[r²SCAN+rVV10] Tl2Cr2PbO8 (R-3m, No. 166), neutral chromium vacancy, 26-atom host supercell, chemical potentials taken from the elemental phases: defect formation enthalpy ΔHf = 10.99 eV
[hybrid DFT (HSE06)] Y4P3Se (I4/mmm, No. 139), neutral phosphorus vacancy (site 1 of 2), 32-atom host supercell, chemical potentials taken from the elemental phases (remark: doubtful: it includes the strain energy of another functional's geometry): defect formation enthalpy ΔHf = 4.12 eV